Q: What does LDA give for Ca2HgO3 in Immm (remark: doubtful)?
A: The hole effective mass (harmonic mean over directions) is 1.036 m₀.

Task: estimate the r²SCAN+D3(BJ) result for HfSSe in C2/m (at 6 GPa).
Answer: hole effective mass (harmonic mean over directions) 0.378 m₀